Relaxed structures from a DFT study of SiH3Cl adsorbed on Co/Si-terminated CoSi(100) precovered with 3.4 CH2CHCH2 per nm²

They can include metastable forms and reference structures, such as a clean host or a free molecule. Learned potentials proposed many of the starting structures, and made any amorphous part.

A slab (C12ClCo48H23Si49), relaxed in rev-vdW-DF2 with the first 48 atoms held:
133
Lattice="12.4992 0 0 -3.1248 9.3744 0 0 0 27.5" pbc="T T F"
Co 0 2.219 6
Co 6.25 2.219 6
Co 3.125 5.344 6
Co 9.374 5.344 6
Co 0 8.469 6
Co 6.25 8.469 6
Si 0.983 0 6.055
Si 7.232 0 6.055
Si 4.107 3.125 6.055
Si 10.357 3.125 6.055
Si 0.983 6.25 6.055
Si 7.232 6.25 6.055
Si 4.687 0.58 6.874
Si 10.937 0.58 6.874
Co 2.468 1.562 6.929
Co 8.718 1.562 6.929
Si 1.562 3.704 6.874
Si 7.812 3.704 6.874
Co -0.657 4.687 6.929
Co 5.593 4.687 6.929
Si -1.562 6.829 6.874
Si 4.687 6.829 6.874
Co 2.468 7.812 6.929
Co 8.718 7.812 6.929
Co 4.687 2.468 8.21
Co 10.937 2.468 8.21
Co 1.562 5.593 8.21
Co 7.812 5.593 8.21
Co -1.562 8.718 8.21
Co 4.687 8.718 8.21
Si 0.58 1.562 8.264
Si 6.829 1.562 8.264
Si 3.704 4.687 8.264
Si 9.954 4.687 8.264
Si 0.58 7.812 8.264
Si 6.829 7.812 8.264
Co 5.344 0 9.138
Co 11.594 0 9.138
Si 3.125 0.983 9.084
Si 9.374 0.983 9.084
Co 2.219 3.125 9.138
Co 8.469 3.125 9.138
Si 0 4.107 9.084
Si 6.25 4.107 9.084
Co -0.906 6.25 9.138
Co 5.344 6.25 9.138
Si 3.125 7.232 9.084
Si 9.374 7.232 9.084
Co 0.019 2.233 10.422
Co 6.281 2.239 10.417
Co 3.13 5.349 10.404
Co 9.392 5.334 10.429
Co 0.02 8.485 10.409
Co 6.267 8.48 10.412
Si 0.987 0.016 10.477
Si 7.236 0.026 10.471
Si 4.12 3.111 10.483
Si 10.357 3.111 10.516
Si 0.97 6.246 10.48
Si 7.24 6.226 10.492
Si 10.957 0.522 11.338
Si 4.704 0.555 11.342
Si 1.564 3.682 11.315
Si -1.532 6.797 11.305
Si 4.703 6.821 11.275
Co 2.452 7.822 11.29
Co 8.722 7.784 11.31
Co 8.722 1.53 11.365
Co 2.48 1.55 11.353
Si 7.831 3.665 11.362
Co -0.657 4.647 11.413
Co 5.596 4.682 11.355
Co -1.515 8.719 12.54
Co 4.718 8.7 12.538
Co 4.739 2.431 12.572
Co 10.973 2.359 12.59
Co 1.563 5.605 12.566
Co 7.813 5.564 12.615
Si 3.718 4.664 12.703
Si 0.574 7.81 12.815
Si 6.827 7.774 12.798
Si 0.619 1.508 12.894
Si 6.842 1.525 12.876
Si 9.974 4.617 12.869
Co 2.299 3.111 13.42
Si 9.481 7.113 13.397
Si 3.163 7.15 13.355
Co 8.558 2.972 13.506
Co -0.912 6.192 13.544
Co 5.273 6.184 13.54
Si 3.164 0.963 13.609
Si 0.112 3.925 13.594
Si 6.27 4.047 13.644
Co 2.284 9.194 13.556
Co 8.543 9.162 13.551
Si 9.434 0.844 13.662
H 5.728 6.732 14.896
C 7.705 2.841 15.445
C 9.62 0.303 15.513
C 11.118 0.265 15.481
C 3.229 0.504 15.473
C 8.963 3.446 15.47
C 6.465 3.657 15.518
C -0.212 4.088 15.477
C -0.108 5.573 15.453
Si 4.259 5.752 15.472
H 0.909 5.971 15.504
C 8.726 8.436 15.517
C 1.311 8.985 15.459
C 5.724 0.145 15.57
Cl 3.007 3.876 15.616
C -1.188 6.442 15.611
H 1.166 7.921 15.649
H 6.072 8.668 15.634
H 11.639 1.193 15.745
H 7.63 1.785 15.691
H 9.028 4.521 15.654
H 2.306 0.014 15.81
H 5.8 1.205 15.802
H 9.816 2.859 15.802
H -1.212 3.76 15.757
H 3.131 6.7 15.816
H 8.186 7.512 15.759
H -0.99 7.481 15.869
H -2.743 8.475 15.867
H 3.433 8.897 15.902
H 5.611 3.135 15.968
H 10.361 6.048 15.981
H 3.395 1.401 16.087
H 0.543 3.593 16.102
H 6.652 4.585 16.076
H 9.225 0.954 16.305
H 4.912 5.549 16.802

A slab (C12ClCo48H23Si49), relaxed in rev-vdW-DF2 with the first 48 atoms held:
133
Lattice="12.4992 0 0 -3.1248 9.3744 0 0 0 27.5" pbc="T T F"
Co 0 2.219 6
Co 6.25 2.219 6
Co 3.125 5.344 6
Co 9.374 5.344 6
Co 0 8.469 6
Co 6.25 8.469 6
Si 0.983 0 6.055
Si 7.232 0 6.055
Si 4.107 3.125 6.055
Si 10.357 3.125 6.055
Si 0.983 6.25 6.055
Si 7.232 6.25 6.055
Si 4.687 0.58 6.874
Si 10.937 0.58 6.874
Co 2.468 1.562 6.929
Co 8.718 1.562 6.929
Si 1.562 3.704 6.874
Si 7.812 3.704 6.874
Co -0.657 4.687 6.929
Co 5.593 4.687 6.929
Si -1.562 6.829 6.874
Si 4.687 6.829 6.874
Co 2.468 7.812 6.929
Co 8.718 7.812 6.929
Co 4.687 2.468 8.21
Co 10.937 2.468 8.21
Co 1.562 5.593 8.21
Co 7.812 5.593 8.21
Co -1.562 8.718 8.21
Co 4.687 8.718 8.21
Si 0.58 1.562 8.264
Si 6.829 1.562 8.264
Si 3.704 4.687 8.264
Si 9.954 4.687 8.264
Si 0.58 7.812 8.264
Si 6.829 7.812 8.264
Co 5.344 0 9.138
Co 11.594 0 9.138
Si 3.125 0.983 9.084
Si 9.374 0.983 9.084
Co 2.219 3.125 9.138
Co 8.469 3.125 9.138
Si 0 4.107 9.084
Si 6.25 4.107 9.084
Co -0.906 6.25 9.138
Co 5.344 6.25 9.138
Si 3.125 7.232 9.084
Si 9.374 7.232 9.084
Co 0.025 2.237 10.434
Co 6.256 2.222 10.402
Co 3.132 5.344 10.414
Co 9.407 5.353 10.422
Co 0.02 8.479 10.414
Co 6.266 8.463 10.421
Si 0.991 0.026 10.48
Si 4.093 3.123 10.485
Si 10.381 3.139 10.495
Si 0.98 6.236 10.508
Si 7.24 6.261 10.469
Si 4.108 9.347 10.474
Si 4.695 0.553 11.301
Si 10.954 0.574 11.288
Co 8.718 1.567 11.305
Si 7.837 3.692 11.273
Co 5.592 4.672 11.313
Si -1.532 6.834 11.285
Si 4.688 6.767 11.345
Co 2.476 7.777 11.349
Co 2.478 1.544 11.387
Si 1.58 3.671 11.352
Co -0.654 4.671 11.427
Co 8.684 7.846 11.367
Co -1.553 8.733 12.55
Co 10.963 2.392 12.592
Co 4.71 2.464 12.565
Co 1.573 5.561 12.6
Co 7.849 5.555 12.553
Co 4.703 8.648 12.571
Si 6.844 1.529 12.693
Si 9.965 4.621 12.824
Si 3.691 4.673 12.829
Si 6.791 7.712 12.801
Si 0.602 1.541 12.889
Si 0.614 7.789 12.869
Si 9.379 0.839 13.376
Si 6.334 3.964 13.384
Si 9.451 7.138 13.384
Co 2.307 9.336 13.394
Co -0.96 6.249 13.484
Si 3.253 0.796 13.574
Co 2.274 3.03 13.575
Co 8.478 2.966 13.588
Co 5.437 6.009 13.573
Si 3.122 7.174 13.633
Si 0.13 4.023 13.699
Co 8.437 9.265 13.688
H 8.939 3.602 14.903
C 8.737 7.835 15.345
C -1.292 5.622 15.418
C -0.482 6.77 15.426
C 3.005 0.86 15.473
C 11.723 0.885 15.527
C 3.184 2.339 15.46
H 4.217 2.695 15.48
C -0.698 4.252 15.462
C 4.479 5.812 15.462
C 3.28 6.709 15.497
H 8.221 6.885 15.523
Cl 6.221 0.672 15.624
Si 7.75 2.327 15.575
C 2.119 3.212 15.648
H 11.003 3.514 15.584
C 5.776 6.323 15.583
H 0.589 6.672 15.6
C 7.941 9.018 15.587
H 11.138 1.782 15.701
H 4.324 4.75 15.66
H 10.159 5.703 15.724
H -0.888 7.739 15.715
H 1.995 0.566 15.782
H 0.279 0.953 15.786
H 5.88 7.382 15.819
H 9.738 7.882 15.789
H 6.883 8.95 15.844
H 2.286 4.251 15.93
H 6.578 5.67 15.931
H 2.383 6.203 15.875
H 1.199 2.776 16.031
H 3.754 0.312 16.056
H 3.461 7.605 16.108
H -0.002 4.154 16.307
H 6.927 3.301 16.374
H 8.68 1.706 16.577

A slab (C12ClCo48H23Si49), relaxed in rev-vdW-DF2 with the first 48 atoms held:
133
Lattice="12.4992 0 0 -3.1248 9.3744 0 0 0 27.5" pbc="T T F"
Co 0 2.219 6
Co 6.25 2.219 6
Co 3.125 5.344 6
Co 9.374 5.344 6
Co 0 8.469 6
Co 6.25 8.469 6
Si 0.983 0 6.055
Si 7.232 0 6.055
Si 4.107 3.125 6.055
Si 10.357 3.125 6.055
Si 0.983 6.25 6.055
Si 7.232 6.25 6.055
Si 4.687 0.58 6.874
Si 10.937 0.58 6.874
Co 2.468 1.562 6.929
Co 8.718 1.562 6.929
Si 1.562 3.704 6.874
Si 7.812 3.704 6.874
Co -0.657 4.687 6.929
Co 5.593 4.687 6.929
Si -1.562 6.829 6.874
Si 4.687 6.829 6.874
Co 2.468 7.812 6.929
Co 8.718 7.812 6.929
Co 4.687 2.468 8.21
Co 10.937 2.468 8.21
Co 1.562 5.593 8.21
Co 7.812 5.593 8.21
Co -1.562 8.718 8.21
Co 4.687 8.718 8.21
Si 0.58 1.562 8.264
Si 6.829 1.562 8.264
Si 3.704 4.687 8.264
Si 9.954 4.687 8.264
Si 0.58 7.812 8.264
Si 6.829 7.812 8.264
Co 5.344 0 9.138
Co 11.594 0 9.138
Si 3.125 0.983 9.084
Si 9.374 0.983 9.084
Co 2.219 3.125 9.138
Co 8.469 3.125 9.138
Si 0 4.107 9.084
Si 6.25 4.107 9.084
Co -0.906 6.25 9.138
Co 5.344 6.25 9.138
Si 3.125 7.232 9.084
Si 9.374 7.232 9.084
Co 0.015 2.214 10.414
Co 6.258 2.23 10.423
Co 3.161 5.347 10.411
Co 9.378 5.357 10.417
Co 0.021 8.489 10.409
Co 6.277 8.488 10.421
Si 7.237 0.024 10.473
Si 4.114 3.112 10.512
Si 10.341 3.109 10.482
Si 7.232 6.248 10.505
Si 0.993 6.261 10.454
Si -2.139 9.37 10.499
Si 10.967 0.538 11.319
Si 1.597 3.693 11.273
Si 7.809 3.687 11.325
Co -0.653 4.662 11.26
Si -1.538 6.788 11.315
Si 4.719 6.818 11.293
Co 2.461 7.814 11.302
Si 4.69 0.549 11.355
Co 8.711 1.546 11.393
Co 2.448 1.56 11.39
Co 5.586 4.663 11.405
Co 8.737 7.77 11.392
Co 1.627 5.593 12.533
Co 4.733 8.726 12.536
Co 4.666 2.4 12.62
Co 10.944 2.428 12.565
Co 7.81 5.577 12.593
Co -1.518 8.661 12.566
Si 3.725 4.652 12.819
Si 9.94 4.672 12.832
Si 0.597 7.781 12.815
Si 6.853 7.788 12.832
Si 0.606 1.488 12.85
Si 6.82 1.525 12.877
Si 0.017 3.95 13.286
Co -0.798 6.048 13.422
Si 3.227 7.152 13.378
Co 8.485 3.066 13.483
Co 5.308 6.239 13.53
Co 8.547 9.268 13.482
Si 3.118 0.911 13.641
Si 9.506 0.855 13.604
Co 2.139 3.152 13.591
Si 6.328 3.979 13.638
Si 9.561 7.064 13.63
Co 2.296 9.185 13.559
H 2.67 2.761 14.976
C 3.156 0.217 15.449
C 12.174 0.439 15.425
C 8.33 2.3 15.438
C 9.013 3.525 15.443
C 5.659 0.313 15.543
C 9.028 0.985 15.463
C 5.743 4.225 15.482
C 5.854 5.714 15.459
C 4.772 6.604 15.524
C 9.249 7.286 15.523
C 8.45 8.547 15.487
C 1.37 8.917 15.456
H 0.751 0.52 15.562
H 10.098 3.547 15.575
H 4.702 3.889 15.591
Si 1.52 4.005 15.564
H 6.854 6.117 15.629
H -0.772 8.855 15.572
H 11.629 1.338 15.707
H 5.547 1.387 15.702
H 7.284 2.291 15.728
Cl -0.173 5.628 15.683
H 1.403 7.859 15.733
H 8.367 0.17 15.77
H 8.496 4.421 15.785
H 3.792 6.226 15.832
H 4.966 7.644 15.784
H 7.395 8.464 15.758
H 3.443 9.239 15.94
H 8.731 6.447 16.003
H -2.275 7.412 16.018
H 9.892 1.002 16.138
H 3.069 0.982 16.238
H 6.36 3.767 16.269
H 2.486 4.849 16.329
H 0.833 3.126 16.562

A slab (C12ClCo48H23Si49), relaxed in rev-vdW-DF2 with the first 48 atoms held:
133
Lattice="12.4992 0 0 -3.1248 9.3744 0 0 0 27.5" pbc="T T F"
Co 0 2.219 6
Co 6.25 2.219 6
Co 3.125 5.344 6
Co 9.374 5.344 6
Co 0 8.469 6
Co 6.25 8.469 6
Si 0.983 0 6.055
Si 7.232 0 6.055
Si 4.107 3.125 6.055
Si 10.357 3.125 6.055
Si 0.983 6.25 6.055
Si 7.232 6.25 6.055
Si 4.687 0.58 6.874
Si 10.937 0.58 6.874
Co 2.468 1.562 6.929
Co 8.718 1.562 6.929
Si 1.562 3.704 6.874
Si 7.812 3.704 6.874
Co -0.657 4.687 6.929
Co 5.593 4.687 6.929
Si -1.562 6.829 6.874
Si 4.687 6.829 6.874
Co 2.468 7.812 6.929
Co 8.718 7.812 6.929
Co 4.687 2.468 8.21
Co 10.937 2.468 8.21
Co 1.562 5.593 8.21
Co 7.812 5.593 8.21
Co -1.562 8.718 8.21
Co 4.687 8.718 8.21
Si 0.58 1.562 8.264
Si 6.829 1.562 8.264
Si 3.704 4.687 8.264
Si 9.954 4.687 8.264
Si 0.58 7.812 8.264
Si 6.829 7.812 8.264
Co 5.344 0 9.138
Co 11.594 0 9.138
Si 3.125 0.983 9.084
Si 9.374 0.983 9.084
Co 2.219 3.125 9.138
Co 8.469 3.125 9.138
Si 0 4.107 9.084
Si 6.25 4.107 9.084
Co -0.906 6.25 9.138
Co 5.344 6.25 9.138
Si 3.125 7.232 9.084
Si 9.374 7.232 9.084
Co 0.018 2.217 10.422
Co 6.273 2.235 10.418
Co 3.146 5.349 10.401
Co 9.377 5.349 10.423
Co 0.011 8.488 10.411
Co 6.277 8.482 10.409
Si 7.237 0.021 10.469
Si 4.121 3.105 10.493
Si 10.35 3.105 10.491
Si 7.239 6.241 10.51
Si 0.976 6.263 10.453
Si -2.144 9.369 10.516
Si 10.958 0.53 11.347
Si 4.692 0.554 11.35
Si 1.58 3.681 11.29
Co -0.658 4.657 11.308
Si -1.557 6.78 11.336
Si 4.714 6.814 11.282
Co 2.454 7.824 11.285
Co 2.473 1.545 11.374
Co 8.719 1.532 11.356
Si 7.819 3.673 11.354
Co 5.595 4.681 11.365
Co 8.726 7.776 11.368
Co 1.609 5.62 12.516
Co 4.731 8.69 12.527
Co 4.721 2.426 12.595
Co 10.964 2.422 12.575
Co 7.813 5.562 12.626
Co -1.529 8.643 12.592
Si 3.721 4.635 12.72
Si 9.945 4.676 12.818
Si 0.584 7.792 12.831
Si 6.847 7.752 12.842
Si 0.621 1.496 12.903
Si 6.839 1.534 12.87
Si 3.174 7.155 13.347
Si 0.099 3.988 13.388
Co 8.56 2.986 13.481
Co 2.217 3.125 13.464
Co -0.802 6.054 13.518
Co 2.297 9.196 13.546
Co 8.536 9.223 13.507
Si 9.415 0.867 13.615
Si 3.14 0.957 13.636
Co 5.262 6.165 13.569
Si 6.293 4.034 13.666
Si 9.493 7.117 13.73
H 5.707 6.692 14.939
C 9.447 0.223 15.439
C 11.944 0.553 15.429
C 7.762 2.822 15.441
C 9.04 3.385 15.444
C 7.718 9.053 15.442
C 5.76 0.181 15.548
C 3.257 0.462 15.493
H 11.772 1.63 15.513
C 6.54 3.669 15.542
C -0.564 5.216 15.452
Si 4.228 5.716 15.495
C -1.152 6.506 15.469
H 5.579 8.796 15.541
C 1.365 8.981 15.453
Cl 2.868 3.883 15.63
H 9.126 4.449 15.631
C 9.888 6.824 15.617
H 7.653 1.766 15.668
H 9.905 2.791 15.739
H -1.176 4.35 15.716
H -0.488 7.326 15.734
H 1.27 7.91 15.655
H 0.417 0.233 15.804
H 5.804 1.244 15.774
H 0.48 5.139 15.769
H 7.842 8.028 15.795
H -0.761 9.297 15.829
H 3.149 6.702 15.878
H 3.485 8.957 15.881
H 5.694 3.177 16.043
H 3.394 1.35 16.127
H 6.761 4.613 16.061
H 9.295 6.035 16.095
H 9.294 0.948 16.25
H 9.759 7.731 16.22
H 4.887 5.434 16.807

A slab (C12ClCo48H23Si49), relaxed in rev-vdW-DF2 with the first 48 atoms held:
133
Lattice="12.4992 0 0 -3.1248 9.3744 0 0 0 27.5" pbc="T T F"
Co 0 2.219 6
Co 6.25 2.219 6
Co 3.125 5.344 6
Co 9.374 5.344 6
Co 0 8.469 6
Co 6.25 8.469 6
Si 0.983 0 6.055
Si 7.232 0 6.055
Si 4.107 3.125 6.055
Si 10.357 3.125 6.055
Si 0.983 6.25 6.055
Si 7.232 6.25 6.055
Si 4.687 0.58 6.874
Si 10.937 0.58 6.874
Co 2.468 1.562 6.929
Co 8.718 1.562 6.929
Si 1.562 3.704 6.874
Si 7.812 3.704 6.874
Co -0.657 4.687 6.929
Co 5.593 4.687 6.929
Si -1.562 6.829 6.874
Si 4.687 6.829 6.874
Co 2.468 7.812 6.929
Co 8.718 7.812 6.929
Co 4.687 2.468 8.21
Co 10.937 2.468 8.21
Co 1.562 5.593 8.21
Co 7.812 5.593 8.21
Co -1.562 8.718 8.21
Co 4.687 8.718 8.21
Si 0.58 1.562 8.264
Si 6.829 1.562 8.264
Si 3.704 4.687 8.264
Si 9.954 4.687 8.264
Si 0.58 7.812 8.264
Si 6.829 7.812 8.264
Co 5.344 0 9.138
Co 11.594 0 9.138
Si 3.125 0.983 9.084
Si 9.374 0.983 9.084
Co 2.219 3.125 9.138
Co 8.469 3.125 9.138
Si 0 4.107 9.084
Si 6.25 4.107 9.084
Co -0.906 6.25 9.138
Co 5.344 6.25 9.138
Si 3.125 7.232 9.084
Si 9.374 7.232 9.084
Co 0.021 2.243 10.418
Co 6.271 2.243 10.418
Co 3.143 5.348 10.417
Co 9.393 5.347 10.417
Co 0.013 8.468 10.417
Co 6.262 8.467 10.416
Si 4.112 3.146 10.488
Si 10.361 3.147 10.488
Si 0.98 6.231 10.501
Si 7.23 6.23 10.501
Si -2.143 9.367 10.482
Si 4.107 9.366 10.482
Si 4.7 0.575 11.266
Si 10.95 0.575 11.263
Co 2.475 1.555 11.312
Co 8.725 1.554 11.311
Si 1.583 3.671 11.347
Si 7.834 3.67 11.348
Si -1.555 6.804 11.34
Si 4.695 6.802 11.341
Co 2.472 7.762 11.323
Co 8.722 7.761 11.323
Co -0.656 4.68 11.374
Co 5.596 4.678 11.373
Co 4.755 2.491 12.567
Co 11.004 2.491 12.567
Co 1.591 5.533 12.6
Co 7.843 5.532 12.601
Co -1.558 8.716 12.57
Co 4.691 8.713 12.571
Si 0.611 1.561 12.82
Si 6.86 1.559 12.818
Si 0.587 7.767 12.821
Si 6.837 7.763 12.82
Si 3.718 4.668 12.869
Si 9.969 4.669 12.873
Co 2.195 9.347 13.32
Co 8.446 9.346 13.314
Si 3.234 0.88 13.404
Si 9.486 0.875 13.4
Co -0.86 6.169 13.523
Co 5.394 6.161 13.521
Co 2.304 2.962 13.57
Co 8.557 2.958 13.572
Si 3.146 7.198 13.566
Si 9.398 7.2 13.567
Si 0.048 4.044 13.67
Si 6.302 4.039 13.671
C 8.744 2.229 15.535
C 2.494 2.256 15.545
C 1.737 3.444 15.495
C 7.993 3.424 15.497
C 0.235 3.486 15.519
C 6.491 3.473 15.518
C -1.735 6.235 15.496
C 4.518 6.211 15.491
C -0.442 6.773 15.473
C 5.81 6.752 15.473
C 3.281 7.058 15.484
C 9.524 7.079 15.489
H -0.197 2.478 15.63
H 6.051 2.468 15.62
H 5.936 7.834 15.576
H -0.313 7.855 15.573
H 2.241 4.384 15.74
H 1.98 1.319 15.789
H 8.222 1.292 15.759
H 8.503 4.357 15.758
H 4.387 5.161 15.768
H 10.633 5.186 15.775
H 0.399 6.176 15.825
H 6.652 6.155 15.822
H 3.536 2.304 15.87
H 9.784 2.265 15.871
H 3.444 8.049 15.928
H 9.683 8.071 15.938
H 2.42 6.583 15.97
H 8.665 6.594 15.969
H 6.087 4.133 16.301
H -0.169 4.151 16.297
Cl 4.851 0.35 17.594
H 4.574 9.258 17.888
H 6.957 2.135 18.499
Si 6.648 0.683 18.572
H 6.493 0.243 19.983

A slab (C12ClCo48H23Si49), relaxed in rev-vdW-DF2 with the first 48 atoms held:
133
Lattice="12.4992 0 0 -3.1248 9.3744 0 0 0 27.5" pbc="T T F"
Co 0 2.219 6
Co 6.25 2.219 6
Co 3.125 5.344 6
Co 9.374 5.344 6
Co 0 8.469 6
Co 6.25 8.469 6
Si 0.983 0 6.055
Si 7.232 0 6.055
Si 4.107 3.125 6.055
Si 10.357 3.125 6.055
Si 0.983 6.25 6.055
Si 7.232 6.25 6.055
Si 4.687 0.58 6.874
Si 10.937 0.58 6.874
Co 2.468 1.562 6.929
Co 8.718 1.562 6.929
Si 1.562 3.704 6.874
Si 7.812 3.704 6.874
Co -0.657 4.687 6.929
Co 5.593 4.687 6.929
Si -1.562 6.829 6.874
Si 4.687 6.829 6.874
Co 2.468 7.812 6.929
Co 8.718 7.812 6.929
Co 4.687 2.468 8.21
Co 10.937 2.468 8.21
Co 1.562 5.593 8.21
Co 7.812 5.593 8.21
Co -1.562 8.718 8.21
Co 4.687 8.718 8.21
Si 0.58 1.562 8.264
Si 6.829 1.562 8.264
Si 3.704 4.687 8.264
Si 9.954 4.687 8.264
Si 0.58 7.812 8.264
Si 6.829 7.812 8.264
Co 5.344 0 9.138
Co 11.594 0 9.138
Si 3.125 0.983 9.084
Si 9.374 0.983 9.084
Co 2.219 3.125 9.138
Co 8.469 3.125 9.138
Si 0 4.107 9.084
Si 6.25 4.107 9.084
Co -0.906 6.25 9.138
Co 5.344 6.25 9.138
Si 3.125 7.232 9.084
Si 9.374 7.232 9.084
Co 0.021 2.221 10.41
Co 6.27 2.217 10.412
Co 3.144 5.361 10.414
Co 9.392 5.364 10.419
Co 0.015 8.48 10.425
Co 6.266 8.48 10.422
Si 4.109 3.128 10.469
Si 10.36 3.129 10.472
Si 0.986 6.254 10.492
Si 7.234 6.254 10.495
Si -2.146 9.368 10.513
Si 4.105 9.369 10.505
Si 4.715 0.561 11.313
Si 10.974 0.565 11.312
Co 2.462 1.561 11.335
Co 8.721 1.56 11.328
Si 1.574 3.666 11.337
Si 7.822 3.664 11.338
Co -0.649 4.642 11.311
Co 5.599 4.643 11.304
Si -1.551 6.822 11.288
Si 4.693 6.824 11.283
Co 2.474 7.793 11.393
Co 8.727 7.787 11.41
Co 1.584 5.543 12.549
Co 4.736 2.478 12.551
Co 10.991 2.484 12.557
Co 7.829 5.536 12.552
Co -1.53 8.715 12.628
Co 4.707 8.719 12.615
Si 6.838 1.555 12.837
Si 3.714 4.656 12.828
Si 9.953 4.652 12.836
Si 0.6 1.556 12.884
Si 0.62 7.79 12.857
Si 6.861 7.79 12.856
Co -0.871 6.194 13.308
Co 5.368 6.201 13.305
Si 3.222 0.904 13.424
Si 9.471 0.893 13.403
Co 8.454 9.331 13.527
Co 8.549 2.944 13.567
Co 2.309 2.972 13.566
Si 0.055 4.072 13.575
Si 6.289 4.081 13.577
Si 3.241 7.072 13.605
Si 9.51 7.072 13.61
Co 2.208 9.34 13.557
C 8.175 8.433 15.449
C 11.951 0.296 15.536
C 7.63 2.937 15.498
C 1.437 3.071 15.518
C 2.741 3.578 15.505
C 0.197 3.92 15.495
C 6.439 3.854 15.492
C 8.949 7.149 15.461
C 2.837 7.253 15.489
C 2.857 8.75 15.477
C 4.841 0.187 15.582
C 8.962 3.369 15.551
H 2.911 4.652 15.593
H 3.841 9.209 15.614
H 0.526 0.282 15.733
H 7.421 1.889 15.728
H 9.19 4.424 15.711
H 8.324 6.288 15.726
H 1.839 6.851 15.72
H 7.102 8.377 15.659
H 1.303 2.034 15.823
H 4.956 1.232 15.882
H 11.416 1.181 15.883
H 9.733 2.676 15.891
H 3.55 2.945 15.872
H 0.763 9.102 15.865
H -0.667 3.433 15.965
H 5.552 3.409 15.959
H 6.648 4.823 15.973
H 0.351 4.909 15.956
H 9.825 7.189 16.132
H 3.591 6.807 16.158
Cl 2.295 0.531 18.346
H 0.823 7.522 18.498
H 5.056 0.211 19.204
Si 0.673 8.797 19.25
H 0.264 8.536 20.655

A slab (C12ClCo48H23Si49), relaxed in rev-vdW-DF2 with the first 48 atoms held:
133
Lattice="12.4992 0 0 -3.1248 9.3744 0 0 0 27.5" pbc="T T F"
Co 0 2.219 6
Co 6.25 2.219 6
Co 3.125 5.344 6
Co 9.374 5.344 6
Co 0 8.469 6
Co 6.25 8.469 6
Si 0.983 0 6.055
Si 7.232 0 6.055
Si 4.107 3.125 6.055
Si 10.357 3.125 6.055
Si 0.983 6.25 6.055
Si 7.232 6.25 6.055
Si 4.687 0.58 6.874
Si 10.937 0.58 6.874
Co 2.468 1.562 6.929
Co 8.718 1.562 6.929
Si 1.562 3.704 6.874
Si 7.812 3.704 6.874
Co -0.657 4.687 6.929
Co 5.593 4.687 6.929
Si -1.562 6.829 6.874
Si 4.687 6.829 6.874
Co 2.468 7.812 6.929
Co 8.718 7.812 6.929
Co 4.687 2.468 8.21
Co 10.937 2.468 8.21
Co 1.562 5.593 8.21
Co 7.812 5.593 8.21
Co -1.562 8.718 8.21
Co 4.687 8.718 8.21
Si 0.58 1.562 8.264
Si 6.829 1.562 8.264
Si 3.704 4.687 8.264
Si 9.954 4.687 8.264
Si 0.58 7.812 8.264
Si 6.829 7.812 8.264
Co 5.344 0 9.138
Co 11.594 0 9.138
Si 3.125 0.983 9.084
Si 9.374 0.983 9.084
Co 2.219 3.125 9.138
Co 8.469 3.125 9.138
Si 0 4.107 9.084
Si 6.25 4.107 9.084
Co -0.906 6.25 9.138
Co 5.344 6.25 9.138
Si 3.125 7.232 9.084
Si 9.374 7.232 9.084
Co 0.026 2.223 10.412
Co 6.269 2.244 10.418
Co 3.15 5.349 10.415
Co 9.383 5.354 10.424
Co 0.01 8.478 10.414
Co 6.271 8.476 10.422
Si 4.113 3.146 10.493
Si 10.361 3.13 10.469
Si 0.984 6.238 10.488
Si 7.23 6.246 10.51
Si -2.144 9.371 10.499
Si 4.11 9.368 10.486
Si 4.703 0.58 11.272
Si 10.977 0.55 11.31
Co 2.478 1.557 11.335
Co 8.722 1.555 11.318
Si 1.587 3.666 11.344
Co -0.642 4.644 11.31
Si -1.563 6.82 11.281
Si 4.697 6.806 11.339
Co 2.473 7.77 11.315
Si 7.826 3.666 11.362
Co 5.586 4.684 11.378
Co 8.722 7.779 11.391
Co 10.993 2.471 12.542
Co 4.749 2.491 12.58
Co 1.598 5.549 12.563
Co 7.822 5.53 12.602
Co -1.545 8.717 12.596
Co 4.711 8.711 12.576
Si 0.591 1.551 12.824
Si 6.872 1.566 12.847
Si 9.963 4.645 12.844
Si 0.608 7.8 12.85
Si 3.707 4.659 12.89
Si 6.859 7.759 12.856
Co -0.874 6.199 13.298
Co 2.224 9.35 13.321
Si 3.253 0.881 13.423
Si 9.492 0.86 13.396
Co 5.37 6.185 13.523
Co 8.483 9.308 13.541
Co 2.286 2.936 13.581
Co 8.59 2.923 13.561
Si 0.036 4.08 13.571
Si 9.495 7.068 13.6
Si 3.143 7.194 13.56
Si 6.291 4.071 13.661
C 9.308 8.785 15.445
C 7.697 2.72 15.475
C 1.289 2.877 15.496
C 6.381 3.446 15.494
C 8.921 3.407 15.531
C 0.14 3.841 15.482
C 4.488 6.228 15.5
C 5.735 6.856 15.458
C 3.199 6.997 15.477
C 9.338 7.289 15.515
H 5.771 7.944 15.53
H -2.207 9.259 15.48
C 11.296 0.214 15.599
C 2.621 3.289 15.599
H 7.685 1.656 15.732
H 1.049 1.83 15.688
H 5.539 2.766 15.686
H 8.927 4.488 15.693
H 11.421 1.274 15.827
H 2.806 4.341 15.807
H 4.454 5.186 15.818
H 6.611 6.325 15.83
H 3.387 2.591 15.939
H 9.809 2.88 15.88
H -0.774 3.448 15.943
H 2.334 6.436 15.858
H 8.417 6.862 15.929
H 0.4 4.801 15.957
H 3.265 7.962 16.002
H 7.251 9.145 15.984
H -2.289 6.896 16.06
H 6.369 4.255 16.242
Cl 0.425 9.182 16.995
H 4.631 2.004 18.556
Si 3.942 0.713 18.824
H 2.653 0.937 19.527
H 1.694 9.178 19.606
